Bi2O4TeY (P4/mmm, no. 123) was studied in r2SCAN, where its lightness (L*) equals 44, its CIE a* equals 3, its CIELAB b* equals -14 and its CIE 1976 a,b chroma equals 14. Within r2SCAN, Ir4La3Zr7 (C2/m, no. 12) is found to have a lightness (L*) of 77, a CIE a* of 2, a CIELAB b* of 6 and a CIE 1976 a,b chroma of 6. Within r2SCAN, Rh3Zn2Ga (P4/mmm) is found to have a lightness (L*) of 76, a CIE a* of -1, a CIELAB b* of 0.00 and a CIE 1976 a,b chroma of 2. Within r2SCAN, B4Cr3V3 (Amm2, no. 38) is found to have a lightness (L*) of 79, a CIE a* of 2, a CIELAB b* of 1 and a CIE 1976 a,b chroma of 2. HfMgZr6 (P4/mmm, no. 123) was studied in r2SCAN, where its lightness (L*) equals 82, its CIE a* equals 2, its CIELAB b* equals 7 and its CIE 1976 a,b chroma equals 7. Within r2SCAN, Ag3Ga5Sr2 (P-4m2, no. 115) is found to have a lightness (L*) of 82, a CIE a* of 1, a CIELAB b* of 3 and a CIE 1976 a,b chroma of 3. Within r2SCAN, Cu4Zn (I4/m, no. 87) is found to have a lightness (L*) of 89, a CIE a* of 7, a CIELAB b* of 17 and a CIE 1976 a,b chroma of 18. Na2MgPdH6 (P4/mmm) was studied in r2SCAN, where its lightness (L*) equals 80, its CIE a* equals -11, its CIELAB b* equals 36 and its CIE 1976 a,b chroma equals 37.